With PBE+D3(BJ), we obtain for a 2D slab of InSb3SeTe5 in Pm, No. 6 (2L) a cleavage energy of 0.5 J/m².